Simulation summary

Compound	Symmetry	Functional	Strongest infrared line wavenumber [1/cm]	Integrated molar absorption coefficient of the strongest IR band [km/mol]	Total integrated IR intensity [km/mol]	Highest LO frequency of the IR-active modes [1/cm]
O17Pb15Ti	Pmm2, orthorhombic	r²SCAN+rVV10 and r²SCAN	272	10683	30598	791